Simulation summary

| Formula | Symmetry | System | Theory | Remark | Result |
|---|---|---|---|---|---|
| zinc-blende SiGe | F-43m | substitutional Nb on the Si site, ordered compound, not a random alloy, M_tot(q = +1) = 0 μB, M_tot(q = 0) = 1 μB | hybrid DFT (HSE06) | one vibration describes it poorly; such values missed their lab check | Huang–Rhys factor S for relaxation in charge state +1 from the geometry of charge state 0 18; effective phonon energy ħΩ in charge state +1, along the +1/0 configuration coordinate 14 meV; Huang–Rhys factor S for relaxation in charge state 0 from the geometry of charge state +1 31; effective phonon energy ħΩ in charge state 0, along the +1/0 configuration coordinate 13 meV |
| substitutional Ga atom in the top layer of W(100) | - | - | RPBE on rescaled rev-vdW-DF2 geometries | the same calculation in rev-vdW-DF2 missed its lab check on pure metals | formation energy of substitutional Ga at the W site relative to GaH3(g) − 3/2 H2(g) and W(s) -2.52 eV; energy of the impurity at this site relative to the same kind of site 4.6 Å deep (negative means more stable here) -2.48 eV |